{"compound": "Ba4IrRh3Sb4F4", "space_group": "I-42m", "method": "PET-MAD-S 1.6 (machine-learned potential)", "formation energy from the elements [eV atom⁻¹]": -2.06}
{"compound": "TaNbW2", "space_group": "P4/mmm", "method": "PET-OMAD-S (machine-learned potential)", "formation energy from the elements [eV atom⁻¹]": -0.05}
{"compound": "NbMo3", "space_group": "Fm-3m", "method": "r2SCAN+D3(BJ)-ATM", "formation energy from the elements [eV atom⁻¹]": -0.09}
{"compound": "Bi5As3Te6", "space_group": "Pm", "method": "SG4", "formation energy from the elements [eV atom⁻¹]": -0.05}
{"compound": "Ag3AuAl2", "space_group": "Amm2", "method": "WC", "remark": "doubtful: it includes the strain energy of another functional's geometry", "formation energy from the elements [eV atom⁻¹]": -0.19}
{"compound": "Ga7BAs4Sb4", "space_group": "Amm2", "method": "MACE-MPA-0 (machine-learned potential)", "formation energy from the elements [eV atom⁻¹]": -0.14}
{"compound": "KNa2Sb", "space_group": "Fm-3m", "method": "MACE-MPA-0 (machine-learned potential)", "formation energy from the elements [eV atom⁻¹]": -0.44}
{"compound": "ZrNbIr10", "space_group": "C2/m", "method": "BLYP", "formation energy from the elements [eV atom⁻¹]": -0.44}
{"compound": "Na4C4PN3", "space_group": "Fmm2", "method": "optB88-vdW", "remark": "doubtful: it includes the strain energy of another functional's geometry", "formation energy from the elements [eV atom⁻¹]": -0.11}
{"compound": "Ti2Co5Cu", "space_group": "I4/mmm", "method": "MACE-MPA-0 (machine-learned potential)", "formation energy from the elements [eV atom⁻¹]": -0.24}
{"compound": "WSTe", "space_group": "F-43m", "method": "r2SCAN+SOC", "remark": "doubtful: it includes the strain energy of another functional's geometry", "formation energy from the elements [eV atom⁻¹]": -0.44}
{"compound": "Pd2GeO6", "space_group": "C2/m", "system": "two-dimensional crystal, thickness 1 layer", "method": "rVV10", "formation energy from the elements [eV atom⁻¹]": -0.79}